Simulation summary

formula  case  functional  distance from the H atom to its nearest neighbour, Dy (charge +1) [Å]  displacement of the H atom from the lattice site (charge +1) [Å]  distance from the H atom to its nearest neighbour, Dy (charge -1) [Å]  displacement of the H atom from the lattice site (charge -1) [Å]
bixbyite Dy2O3  H_O defect  DD-RSH-CAM  2.32  0.03  2.29  2.32